Computed values

We ran r2SCAN on v_Ti⁰ (site 1 of 2) in Ti₂Si₃C₅ (R3m, #160) (calculated in a cell of 40 atoms) (remark: doubtful) and found that its theoretical largest energy gap near the Fermi level is 0.461 eV.
We ran PW91 on ordered In₀.₅Ga₀.₅Sb (P3m1, #156) (remark: doubtful: it includes the strain energy of another functional's geometry) and found that its formation enthalpy is -0.10 eV per atom.
We ran r2SCAN on the (010) surface of TaWGe2Si2 (Amm2) (7.0 Å film) and found that its density of electronic states g(E) within roughly 0.2 eV on either side of the Fermi level is 0.622 states/eV per atom.
When As_Ge in ordered Si₀.₅Ge₀.₅ (R3̄m, #166) (-1% biaxial strain in the (0001) plane (cubic {111}), 1 in 14 substituted) is calculated with PBE (remark: doubtful: it includes the strain energy of another functional's geometry), the substitution energy is 0.43 eV.